Calculated properties

tetragonal Cu2NaSe4Ta [P-42m, No. 111] was studied in r2SCAN+rVV10, where its formation energy equals -0.72 eV/atom.
Within r2SCAN meta-GGA, Mg6NiAg5 [Immm] is found to have a states at the Fermi level per eV per atom of its element (Ni 3d) of 0.65 and a states at the Fermi level per eV per atom of its element (Ag 4d) of 0.029.
Within HSE06 hybrid DFT, tetragonal F4Fr2Sr [I4/mmm, No. 139] is found to have a calculated band gap of 7.05 eV.
Within r2SCAN meta-GGA, monoclinic Li2Na2O4Pt [C2/m, No. 12] is found to have a hole mass (at 23° from [101]) of 1.6 m_e, a hole mass (along b) of 3.1 m_e and a hole mass (at 16° from [10−1]) of 4.7 m_e.
monoclinic HgS8Sb4 [C2/c, No. 15] was studied in r2SCAN+rVV10, where its nearest neighbours (S–S) equals 2.08 Å, its nearest neighbours (Hg–S) equals 2.35 Å and its nearest neighbours (Sb–S) equals 2.47 Å.
Within r2SCAN meta-GGA, monoclinic AlCa2O6Pt [P21/c, No. 14] is found to have an elastic constant (C11) of 287 GPa, an elastic constant (C12) of 140 GPa, an elastic constant (C13) of 134 GPa, an elastic constant (C22) of 290 GPa, an elastic constant (C23) of 132 GPa and an elastic constant (C33) of 309 GPa.
monoclinic AlAu6Ba2In [C2/m, No. 12] was studied in r2SCAN meta-GGA, where its absorption of a small sphere in water (400 to 700 nm) equals 28 μm²/μm³ and its absorption of a small sphere in water (700 to 1350 nm) equals 5.3 μm²/μm³.
Within r2SCAN meta-GGA, MnNi4 [Immm] is found to have a colour CIELAB (L*) of 82, a colour CIELAB (a*) of 3, a colour CIELAB (b*) of -1 and a colour CIELAB (C*) of 3.
monoclinic Br8Ga2In [C2/m, No. 12] was studied in r2SCAN+rVV10, where its electron mass (at 7° from the normal to the bc plane) equals 1.9 m_e, its electron mass (along b) equals 10 m_e and its electron mass (at 7° from c) equals 13 m_e.
Within r2SCAN meta-GGA, Y3Rh7As4 [C2/m] is found to have an absorption of a small sphere in water (400 to 700 nm) of 15 μm²/μm³ and an absorption of a small sphere in water (700 to 1350 nm) of 4.8 μm²/μm³.
Within r2SCAN meta-GGA, orthorhombic AlCdCsF6 [Imma, No. 74] is found to have an electrons per atom (filled shells, Cs 5p) of 6.0, a band centre from the valence band top (filled shells, Cs 5p) of -4.83 eV, an electrons per atom (filled shells, Cd 4d) of 10, a band centre from the valence band top (filled shells, Cd 4d) of -4.78 eV, an electrons per atom (filled shells, Al 3p) of 0.5 and a band centre from the valence band top (filled shells, Al 3p) of -3.94 eV.
triclinic C24H16Br4Cu2FeN8 [P-1, No. 2] was studied in r2SCAN+rVV10, where its elastic constant (C24) equals 5.1 GPa, its elastic constant (C25) equals -0.2 GPa, its elastic constant (C26) equals 0.3 GPa, its elastic constant (C34) equals 2.5 GPa, its elastic constant (C35) equals -6.5 GPa and its elastic constant (C36) equals 1.4 GPa.
tetragonal Al2Cr3Mn [P4mm, No. 99] was studied in r2SCAN meta-GGA, where its mean Bader basin volume (Cr) equals 14.2 Å³, its mean Bader basin volume (Mn) equals 14.8 Å³ and its mean Bader basin volume (Al) equals 12.3 Å³.
Within r2SCAN meta-GGA, Nb4C2BiS [P-6m2] is found to have a mean Bader basin volume (Nb) of 13.1 Å³, a mean Bader basin volume (C) of 11.9 Å³, a mean Bader basin volume (Bi) of 26.7 Å³ and a mean Bader basin volume (S) of 19.1 Å³.
Within r2SCAN meta-GGA, hexagonal LaRh2Sn [P63/mmc, No. 194] is found to have a bulk modulus of 91 GPa.
Within r2SCAN meta-GGA, orthorhombic CrMoNiRu [Pmmm, No. 47] is found to have a reflectance (450 nm) of 66 %, a reflectance (550 nm) of 66 %, a reflectance (633 nm) of 67 % and a reflectance (650 nm) of 67 %.